{"formula": "ordered ZnGa0.5Al0.5", "sg": "C2/m, monoclinic", "case": "at a pressure of 4 GPa", "xc": "MACE-MPA-0 (machine-learned potential)", "volume [Å³ per atom]": 16}
{"formula": "Cd3Hg2Zn3S8", "sg": "P3m1, trigonal", "case": "biaxially strained by -3% in the (0001) plane", "xc": "DFT-HSE06", "lowest optical phonon at the zone centre (negative if imaginary) [cm⁻¹]": 18.28}
{"formula": "Mg3ZnGa2Al3", "sg": "P-62m, hexagonal", "xc": "DFT-r2SCAN", "volume [Å³ per atom]": 18}
{"formula": "Hf2TiSe3Te3", "sg": "P3m1", "xc": "rVV10", "bulk modulus [GPa]": 32}
{"formula": "Ge3Si11", "sg": "R3m", "case": "+2.4% uniaxial strain along [1-100]", "xc": "PET-OMat-S (machine-learned potential)", "remark": "without LO-TO splitting", "highest zone-center phonon [cm⁻¹]": 487}
{"formula": "KGaSnS4", "sg": "I-4", "case": "+1.5% biaxial strain in the (001) plane", "xc": "DFT-PBEsol", "energy relative to the unstrained cell [meV/atom]": 1.523, "mean in-plane stress, positive in tension [GPa]": 0.582}
{"formula": "CrMo3Ru2", "sg": "R-3m, rhombohedral", "xc": "HSE12s", "theoretical band gap [eV]": 0.0}
{"formula": "CoMoN2", "sg": "P63mc", "xc": "DFT-r2SCAN", "density of states within about 0.2 eV of the Fermi level [states/eV per atom]": 0.284, "spin polarisation near the Fermi level [%]": -47.39, "largest spin moment on one atom [μB]": 2.210}
{"formula": "MgPt2Ga", "sg": "I4/mmm, tetragonal", "xc": "TPSS", "volume [Å³ per atom]": 15}
{"formula": "ZrSiC2", "sg": "P3m1, trigonal", "xc": "PBEsol on HSE06 bands + spin-orbit coupling", "hole mobility at 300 K (mean over directions) [cm²/(V s)]": 120.7, "hole mobility at 300 K (in the basal plane) [cm²/(V s)]": 178.2, "hole mobility at 300 K (in the strained plane, on average) [cm²/(V s)]": 178.2}
{"formula": "MgAg2SnSe4", "sg": "I-42m, tetragonal", "xc": "DFT-HSE06", "formation energy [eV per atom]": -0.6}
{"formula": "SrCdSi", "sg": "P63/mmc, hexagonal", "xc": "DFT-PBEsol", "elastic constant C33 [GPa]": 48.39, "elastic constant C44 [GPa]": 34.05, "Poisson's ratio (Hill average)": 0.211, "longitudinal speed of sound in a polycrystal [km/s]": 4.327, "transverse speed of sound in a polycrystal [km/s]": 2.619, "elastic Debye temperature [K]": 292.7}
{"formula": "IrPdCuAl", "sg": "F-43m, cubic", "xc": "GAM", "density of states within about 0.2 eV of the Fermi level [states/eV per atom]": 0.382, "mean Fermi velocity [10⁵ m/s]": 5.313, "shear modulus (Hill average) [GPa]": 90.15, "Young's modulus (Hill average) [GPa]": 230.6, "elastic constant C11 [GPa]": 241.4, "elastic constant C12 [GPa]": 140.1}
{"formula": "RhCu3Al4", "sg": "P4/mmm, tetragonal", "xc": "SOGGA", "formation energy [eV per atom]": -0.4}
{"formula": "B7PSb6", "sg": "I-4m2", "xc": "DFT-PBEsol", "shear modulus (Hill average) [GPa]": 89.51, "Young's modulus (Hill average) [GPa]": 211.9, "elastic constant C11 [GPa]": 239.5, "elastic constant C12 [GPa]": 29.60, "elastic constant C13 [GPa]": 65.97, "elastic constant C33 [GPa]": 203.3}
{"formula": "CuCdAlS3", "sg": "Cm, monoclinic", "case": "biaxially strained by +1% in the (001) plane", "xc": "DFT-PBEsol", "remark": "without LO-TO splitting", "highest zone-center phonon [cm⁻¹]": 459}
{"formula": "Al4AsSb3", "sg": "P-4m2", "xc": "DFT-PBEsol", "electron effective mass [electron masses]": 0.15}
{"formula": "MgB2C2", "sg": "Pnnm", "case": "+1.8% shear strain between [010] and [001]", "xc": "SCAN0", "theoretical smallest direct gap [eV]": 3.512}
{"formula": "Ge5Si2C", "sg": "Cmm2, orthorhombic", "xc": "HSEsol", "theoretical band gap [eV]": 0.0}
{"formula": "V2IrC", "sg": "R3m, rhombohedral", "xc": "DFT-HSE06", "formation energy [eV per atom]": -0.7}
{"formula": "ordered SrS0.25Se0.75", "sg": "Cmmm, orthorhombic", "xc": "DFT-r2SCAN", "density [g/cm³]": 4.281, "mean distance to the nearest neighbour [Å]": 3.091, "lattice constant a [Å]": 8.793, "lattice constant b [Å]": 12.43, "lattice constant c [Å]": 4.395, "mean distance from the Sr site to its 6 nearest neighbours [Å]": 3.109}
{"formula": "Hf2SnTe3H6", "sg": "Cm, monoclinic", "xc": "DFT-r2SCAN", "volume [Å³ per atom]": 15}
{"formula": "CaCuSn", "sg": "P4/nmm, tetragonal", "xc": "DFT-HSE06", "theoretical band gap [eV]": 0.0}
{"formula": "AuIn2Ga", "sg": "R3m, rhombohedral", "xc": "DFT-PBEsol", "elastic Debye temperature [K]": 125.9}